Calculated properties

LDA run on BeGeAs₂ (R3m), P incorporated on the As sublattice (P_As) (next to 1 Be and 3 Ge), 1 of 14 replaced finished: average DOS within approximately ±0.4 eV of the Fermi level = 0.077 states/eV per atom
PBE run on Ga₃SbS₄ (I4/mmm) finished: average DOS within approximately ±0.4 eV of the Fermi level = 0.394 states/eV per atom
PBEsol run on MnZnS₂ (manganese zinc sulfide) (P4/mmm), Cu incorporated on the Mn sublattice (Cu_Mn), 1 of 8 replaced finished: average DOS within approximately ±0.4 eV of the Fermi level = 0.309 states/eV per atom, spin polarization P close to the Fermi level = -5.99 %, total spin moment per cell = 30.66 μB, largest local magnetic moment (spin contribution) = 3.877 μB
WC run on C40 niobium disilicide (P6₂22) finished: average DOS within approximately ±0.4 eV of the Fermi level = 0.323 states/eV per atom
LDA run on Ta₅NbN₃ (tantalum niobium nitride) (Cm), neutral Nb antisite on the Ta site (Nb_Ta) (site 3 of 3), 27 atoms per supercell finished: average DOS within approximately ±0.4 eV of the Fermi level = 0.378 states/eV per atom
r²SCAN run on ordered Mg₀.₈Cd₀.₂Ag (P4/mmm), In incorporated on the Mg sublattice (In_Mg) (site 1 of 2), In doping level: 6.25% finished: average DOS within approximately ±0.4 eV of the Fermi level = 0.239 states/eV per atom
PBE run on CaInAl₂As (calcium indium aluminum arsenide) (P3m1) finished: average DOS within approximately ±0.4 eV of the Fermi level = 0.367 states/eV per atom
SCAN run on NbMoCN (P3m1), Sb substituting for Mo, 25% Sb finished: average DOS within approximately ±0.4 eV of the Fermi level = 0.415 states/eV per atom
PBEsol run on AlB2-type ZrB2 (P6/mmm), Ta substituting for Zr, 1 in 8 finished: average DOS within approximately ±0.4 eV of the Fermi level = 0.143 states/eV per atom
LDA run on Ti₂ZrCN₂ (I4mm), S incorporated on the N sublattice (S_N) (next to 2 Ti and 4 Zr), 1 of 10 replaced finished: average DOS within approximately ±0.4 eV of the Fermi level = 0.332 states/eV per atom
r²SCAN run on TiAgZn₃P₄ (titanium silver zinc phosphide) (P-43m), C incorporated on the P sublattice (C_P), 1 of 16 replaced (remark: doubtful: the average over energy may be far from the value at the Fermi level itself, and can even change the other way) finished: average DOS within approximately ±0.4 eV of the Fermi level = 0.405 states/eV per atom
r²SCAN run on Zr₄WC₅ (zirconium tungsten carbide) (R-3m), Hf incorporated on the Zr sublattice (Hf_Zr) (site 1 of 2), 1 of 16 replaced finished: average DOS within approximately ±0.4 eV of the Fermi level = 0.212 states/eV per atom